## Sn-doped monoclinic ZrO2 (P21/c) with 6.25% of cation sites substituted, clamped to the polar phase's (001) plane at +2% biaxial strain, in its own lowest orientation, one quasi-random Zr30Sn2O64 cell
r²SCAN+rVV10 results
effective coordination number around Sn: 6.2
mean interatomic distance from Sn to its bonded neighbors: 2.097 Å
effective coordination number around Zr: 6.6
mean interatomic distance from Zr to its bonded neighbors: 2.139 Å
effective coordination number around O: 3.4
mean interatomic distance from O to its bonded neighbors: 2.139 Å